Calculations on the transition state in the aqueous cleavage of the Ga-O bond of Ga(OH)2(H2O)-OZn(OH)(H2O)2 (a cluster model of an oxide of In, Ga, Zn or Sn, such as IGZO or ITO) by water (3 further explicit waters, in pure water, hydrolysis; at this point: Ga-O breaks) with B3LYP-D4/C-PCM yield a d(Ga–O) for the bond to the leaving group of 2.646 angstrom and a magnitude of the imaginary vibrational frequency of 104 cm^-1.